r2SCAN gives Na3Ga(SO4)3 (R-3) an average Bader volume per Na atom of 9.0 Å^3, an average Bader volume per Ga atom of 6.7 Å^3, an average Bader volume per S atom of 3.5 Å^3 and an average Bader volume per O atom of 15.6 Å^3.
r2SCAN+U+rVV10 gives C4H20MnN2O10S2 (P-1) a critical temperature for antiferromagnetic order of 1.4 K, a magnetic transition temperature from mean-field theory (MFT) of 5.5 K, a Curie–Weiss θ of -5.7 K, a bandwidth of spin-wave excitations of 0.58 meV, a maximum spin-wave velocity of 0.47 km s⁻¹ and a magnon velocity (minimum) of 0.01 km s⁻¹.